B2 Ta3 (P4/mbm, no. 127), neutral Ta vacancy defect (v_Ta) (12-fold site), 30-atom host supercell, B-rich regime; GGA-PBE; ΔE_f 2.10 eV